Computed values

## YCoGe2 (space group Cmcm), at the r2SCAN equilibrium geometry, lattice constants ordered c < a < b
r2SCAN + SOC + Boltzmann transport with a constant mean free path results
remark: not checked against measurements
transverse orbital magnetoresistance Δρ/ρ (averaged over three axes, with field times mean free path at 100 T nm): 1.4 %
transverse orbital magnetoresistance Δρ/ρ (averaged over three axes, with field times mean free path at 1000 T nm): 37 %
longitudinal orbital magnetoresistance Δρ/ρ (averaged over three axes, with field times mean free path at 100 T nm): 0.62 %
longitudinal orbital magnetoresistance Δρ/ρ (averaged over three axes, with field times mean free path at 1000 T nm): 17 %

## amorphous InGaZnO4 (cooled at 270 K/ps), Ga atom (with a share of the trapped electrons; neighbours O at 1.89, 1.89 and 1.95 Å; nearest metal Zn at 2.53 Å; 1.45 Å from the defect) at an O vacancy (charge 0; the missing O was bonded to 1 In, 1 Ga and 2 Zn; nearest metals Ga at 1.5 Å, Zn at 1.8 Å, In at 2.3 Å, Zn at 2.6 Å and Ga at 3.4 Å)
r2SCAN ΔSCF results
remark: not checked against measurements; a learned potential made the glass; the structure isn't a minimum in HSE06; includes a lasting rearrangement of the glass
core-level Ga 2p binding-energy shift (relative to its element's mean in the defect-free film): -0.90 eV

## gaseous Si(nPr)F2, name: difluoro(propyl)silicon
binary-encounter-Bethe (BEB) theory on Hartree-Fock orbitals with an ωB97M-V threshold results
remark: not checked against measurements
total electron-impact ionization cross section at 10 eV: 0.179 Å²
total electron-impact ionization cross section at 12 eV: 0.393 Å²
total electron-impact ionization cross section at 15 eV: 1.04 Å²
total electron-impact ionization cross section at 20 eV: 3.14 Å²
total electron-impact ionization cross section at 30 eV: 7.09 Å²
total electron-impact ionization cross section at 50 eV: 10.8 Å²

## tetragonal P42/nmc HfO2 containing 12.5 substitutional Si atoms per 100 cation sites (dopants successively filling adjacent cation sheets normal to the polar phase's [100] direction), variable-cell relaxation to zero stress, Hf28Si4O64 supercell
r²SCAN results
remark: the same calculation in r2SCAN+rVV10 missed its lab check; the tetragonal cell is distorted, and is tetragonal only on average
mean static permittivity (at fixed strain): 28.8
lowest principal static permittivity (at fixed strain): 17.9
middle principal static permittivity (at fixed strain): 33.9
highest principal static permittivity (at fixed strain): 34.5

## ruthenium metal (space group P6_3/mmc), under (11-22)[11-2-3] shear, all other stress components relaxed
r²SCAN results
strain energy (at 19.2% shear strain): 260.6 meV/atom
strain energy (at 21% shear strain): 292.3 meV/atom

## CCH2CH2CCCH2CHC on O-precovered Ir(211) (3.7 O/nm²), surface cell area 1.09 nm²
rev-vdW-DF2 results
remark: the layer rearranges into a higher form than its reference, and a lower one may exist
shortest bond from adsorbate C to surface Ir: 1.99 Å
longest C-C bond length within the adsorbate: 1.58 Å

## α-cristobalite SiO2(101) at a single-silanol coverage of 4.9 groups/nm², etch step (*O)Si(OH)3 + H2O(g) → *OH + Si(OH)4(g) (H2O breaking the last Si-O back bond; once the site has reacted with 2 H2O), 1.63 nm² surface cell
r2SCAN+rVV10 results
highest occupied level of the slab (after the step, with any gaseous product gone, relative to vacuum): -7.86 eV
lowest unoccupied level of the slab (after the step, with any gaseous product gone, relative to vacuum): -1.39 eV
change in the cell's outward dipole (after the step, with any gaseous product gone, from the surface before the step): 0.28 e Å

## In-site-doped In2O3 (Ia-3) with [Hf]/([Hf] + [In]) = 3.12% (9.5×10²⁰ cm⁻³), r2SCAN cell dimensions of the dopant-free crystal, periodic neutral dopants on 6-coordinate sites with O ligands, local point group 2, spin-orbit effects excluded
LAK on r2SCAN geometries results
remark: not checked against measurements; another form is close in energy, and other methods may prefer it
Fermi level above the conduction band edge (undoped host with as many electrons in rigid bands): 1.172 eV
density of states at the Fermi level (undoped host with as many electrons in rigid bands): 1.6e+21 per eV per cm³

## the aqueous oxidation of the Ge-Ge bond of GeH3-GeH3 (a cluster model of germanium) by peracetic acid, 3 further explicit waters, etchant at 1 mol/L, one-step oxidation
ωB97M-V/SMD//B3LYP-D4 results
remark: this method missed its lab check; B3LYP-D4 and ωB97M-V disagree, so the saddle may be misplaced; probably too high, as this functional overestimates saddles with a long O-O bond; ωB97M-V's barriers for Ge and SiGe are far above those from measured etch rates
gas-phase electronic part of the Gibbs energy barrier at 25 °C: 110.9 kJ/mol
continuum solvation part of the Gibbs energy barrier at 25 °C: -0.4 kJ/mol
zero-point part of the Gibbs energy barrier at 25 °C: -0.3 kJ/mol
thermal enthalpy part of the Gibbs energy barrier at 25 °C: 2.6 kJ/mol
entropic (-TΔS) part of the Gibbs energy barrier at 25 °C: 43.5 kJ/mol

## hexagonal gallium(III) nitride, H interstitial defect paired with a N interstitial (H_i–N_i), charge +1, C1 symmetry, local vibrational mode: the 2nd highest of 7, a bend or wag of H across its bond to N
RPBE at r2SCAN's lattice results
harmonic wavenumber: 1485 cm-1

## two-atom system of uncharged F and Br in free space, lowest electronic state found, unrestricted calculation
scalar-relativistic Hartree-Fock results
remark: unlike r2SCAN's
net number of unpaired spins (0.25 Å apart): 2

## bare m-WO3(001) surface, ordered monolayer of the thiol C8H18S (R-SH → RS* + H*, R = octyl, H* on a surface anion)
optB88-vdW on rev-vdW-DF2 geometries results
remark: this kind of calculation missed its lab check; at one density or more, protons moved, so the layer isn't quite the equation's product
packing density with the lowest energy per molecule (out of 1.84 and 3.69): 3.69 molecules/nm²

## gaseous GeMe2F, name: fluorodimethylgermanium
binary-encounter-Bethe (BEB) theory on Hartree-Fock orbitals with an ωB97M-V threshold results
remark: not checked against measurements
electron-impact ionization rate coefficient (Maxwellian electrons, kT = 2 eV): 3.1e-16 m³/s
electron-impact ionization rate coefficient (Maxwellian electrons, kT = 3 eV): 2e-15 m³/s
electron-impact ionization rate coefficient (Maxwellian electrons, kT = 5 eV): 1.2e-14 m³/s
electron-impact ionization rate coefficient (Maxwellian electrons, kT = 10 eV): 6.3e-14 m³/s

## amorphous Ga2O3 (a-Ga2O3), Ga atom (bonded to 5 O; 2.81 Å from the defect) at an O vacancy holding two H (charge +2; as one H on metal and a hydroxyl; the missing O was bonded to 3 Ga; nearest metals Ga at 1.8 Å, Ga at 1.9 Å, Ga at 2.4 Å, Ga at 3.1 Å and Ga at 3.5 Å)
r²SCAN results
remark: not checked against measurements; a learned potential made the glass; without the cell's charged background, about 0.2 eV higher per unit of positive charge; with the core hole its sign may differ
initial-state Ga 1s binding-energy shift (relative to its element's mean in the defect-free film): -0.04 eV
initial-state Ga 1s binding-energy shift (relative to the same atom without the defect): 0.17 eV

## body-centered tetragonal indium metal, DFT-r2SCAN optimised crystal structure
HSE06 results
product ρλ of resistivity and mean free path (constant mean free path, along a): 7.46 ×10⁻¹⁶ Ω m²
product ρλ of resistivity and mean free path (constant mean free path, along c): 7.12 ×10⁻¹⁶ Ω m²
product ρλ of resistivity and mean free path (constant mean free path, from the conductivity's mean over directions): 7.35 ×10⁻¹⁶ Ω m²

## amorphous InGaZnO_x (In/Ga/Zn molar ratio 1/1/4), O atom (bonded to 4 Zn at 1.94 to 2.00 Å), no defects, quench #1
r2SCAN with semicore states results
remark: such values missed their lab check; a learned potential made the glass
quadrupole coupling C_Q of ¹⁷O: -1.71 MHz

## amorphous HfO2 with 6.7×10¹⁴ OH/cm², reaction O-H* + Ru(EtCp)2 → O-Ru(EtCp)* + EtCpH (Ru(EtCp)2 = bis(ethylcyclopentadienyl)ruthenium) at a full inhibitor layer of butanethiol (bound by BuSH + OH* → C4H9S* + H2O; 3.3 per nm²), less one molecule per cell,, 1.19 nm² supercell
r2SCAN+rVV10 results
remark: one patch of a glass that a learned potential made
reacting H-C distance at the transition state: 1.35 Å
reacting Ru-O distance at the transition state: 2.14 Å
reacting O-H distance at the transition state: 1.26 Å
reacting Ru-C distance at the transition state (shortest of 5): 2.25 Å
reacting Ru-C distance at the transition state (longest of 5): 2.99 Å

## reaction [Ru(NH3)2(H2O)4]³⁺ + NH3 ⇌ [Ru(NH3)3(H2O)3]³⁺ + H2O in aqueous solution
PBE0-D3(BJ)/SMD//B3LYP-D4 with no outer waters results
remark: the same calculation in ωB97M-V/SMD missed its lab check; the method's mean absolute error on like measurements is 8.8 log units
log10 of the binding constant at 25 °C: 10.9

## Ca-doped m-HfO2 (P21/c), 3.12 cat% Ca, with 1.56% compensating O vacancies, +1% biaxial strain relative to the polar phase's (001) plane, lowest-energy orientation for this phase, one Hf31CaO63 SQS cell
r²SCAN results
remark: not checked against measurements
energy relative to the polar Pca21 film: -49.9 meV per formula unit

## near-interfacial Si DB (back bonds to 2 O and 1 Si) in the SiO2/Si0.75Ge0.25(110) structure with Si0.75Ge0.25 constrained in-plane to the Si lattice, 1.4 Å into the amorphous SiO2 from interface 1, total charge 0, reaction: Si-H → bare Si + H in a nearby bond
RPBE results
remark: one path at one site in one model; the bonds that change differ from those named; a lower spin state wasn't relaxed; the same calculation in HSE06 missed its lab check
forward barrier: 2.86 eV
reverse barrier: 0.54 eV

## Si–Ge bond cleavage by aqueous OH⁻ in Si(OSiH3)3-GeH3 (a cluster model of SiGe beneath its native oxide), 3 additional explicit water molecules, 1 M etchant, associative mechanism
ωB97M-V/SMD//B3LYP-D4 results
remark: this method missed its lab check
Gibbs energy of the reactant complex relative to the separated reactants (25 °C): 35.8 kJ/mol
Gibbs energy of the first transition state relative to the separated reactants (Si-O forms, 25 °C): 43.9 kJ/mol
Gibbs energy of the first intermediate relative to the separated reactants (adduct, 25 °C): -0.9 kJ/mol
Gibbs energy of the second transition state relative to the separated reactants (Si-Ge breaks, 25 °C): 7.3 kJ/mol
Gibbs energy of the second intermediate relative to the separated reactants (with the bond broken and a new group on the center, 25 °C): -42.9 kJ/mol
Gibbs energy of the third transition state relative to the separated reactants (H transfer, 25 °C): -29.5 kJ/mol

## (111) γ-surface point halfway along 1/6[11-2] in a random fcc Cu0.917Si0.083 alloy, unsegregated
r²SCAN results
remark: not checked against measurements
generalized stacking fault energy: 149 mJ/m²

## gaseous WOCl4(NHMe2), name: tetrachloro(dimethylamine)oxotungsten
binary-encounter-Bethe (BEB) theory on Hartree-Fock orbitals with an ωB97M-V threshold results
remark: not checked against measurements; Hartree-Fock's electronic state may differ from DFT's
total electron-impact ionization cross section at 12 eV: 0.150 Å²
total electron-impact ionization cross section at 15 eV: 1.92 Å²
total electron-impact ionization cross section at 20 eV: 7.17 Å²
total electron-impact ionization cross section at 30 eV: 15.2 Å²
total electron-impact ionization cross section at 50 eV: 22.2 Å²
total electron-impact ionization cross section at 70 eV: 23.9 Å²

## Al2O3 (amorphous, initially bare) after HCl adsorption to a surface coverage of 0.9 per square nanometer, 1.11 nm² surface cell
HSE06//r2SCAN+rVV10 results
remark: a rebuilt layer, which a real surface needn't reach; one patch of a glass that a learned potential made
shift of the vacuum level from the unmodified surface (against the potential deep in the slab): 0.30 eV

## Ge(110) surface with each topmost Ge atom bonded to one H atom, etch step (*Ge)(*GeH)2GeH + HBr(g) → (*Ge)(*GeH)2GeBr + H2(g) (HBr replacing H), 1.36 nm² surface cell
HSE06-D3(BJ)//r2SCAN+rVV10 with a CCSD(T) cluster correction results
remark: r2SCAN+rVV10 missed its lab check on barriers
activation barrier (from the adsorbed state): 1.46 eV
transition-state energy (relative to the separated reactants): 1.30 eV
reverse barrier (from the adsorbed products): 1.56 eV

## HfZrO4 (space group Pc), Y on Zr's site, polar orthorhombic phase, Hf and Zr in alternate (001) planes, charge -1, atom: Y with 7 O at 2.15 to 2.35 Å, part of the defect
r²SCAN results
Bader charge of Y (ground state): 2.24 e

## pristine W(110), bis(ethylbenzene)molybdenum adsorbed on a full inhibitor layer of butanal (bound by butanal → C4H7O* + ½ H2; 4.0 per nm²), 10 Pa gas pressure, 1.48 nm² cell
transition-state theory on r2SCAN+rVV10 results
remark: not checked against measurements; with estimated vibrations
log10 of the equilibrium fractional coverage by the intact molecule, ignoring reactions (250 °C): -7.6

## gaseous Sn(NMe2)4
PBE0-D3(BJ) results
Sn-N distance (centre to ligand): 2.022 Å
intrinsic atomic orbital charge on the central Sn: 1.48 e
Bader charge on the central Sn: 2.17 e

## gaseous GeCl2(OH)⁻, singlet, anion of: dichloro(hydroxo)germanium
ωB97X-D3(BJ) results
Hirshfeld charge on the Ge atom: 0.08 e
Hirshfeld charge on each Cl atom: -0.40 e
Hirshfeld charge on the hydroxo ligand: -0.29 e

## C2H4/Cu(111), clean surface, molecular adsorption, coverage 1.14 nm⁻²
rev-vdW-DF2 results
remark: the same calculation in r2SCAN+rVV10 missed its lab check
adsorption energy (negative if bound): -0.43 eV

## gas-phase dissociation Y(MeCp)2 → Y(MeCp) + MeCp
PBE0-D3(BJ)//ωB97X-D3(BJ) results
remark: not checked against measurements; a ground state's spin is unsure
bond dissociation energy at 0 K: 4.18 eV

## amorphous SiO2 with one OH group to six Si (modelled as Si36O75H6), one HF molecule, at one cell's bottleneck, in a ring of 9 Si and 9 O atoms, centred 2.14 Å from the nearest atom of the undisturbed glass, closest contact H to O 1.54 Å, at the transition state
r2SCAN+rVV10 results
remark: the glass is a bond-switching model
harmonic wavenumber of the guest with the glass held still (highest mode): 3180 cm-1
harmonic wavenumber of the guest with the glass held still (2nd highest mode): 930 cm-1
harmonic wavenumber of the guest with the glass held still (3rd highest mode): 740 cm-1
harmonic wavenumber of the guest with the glass held still (4th highest mode): 340 cm-1
harmonic wavenumber of the guest with the glass held still (5th highest mode): 300 cm-1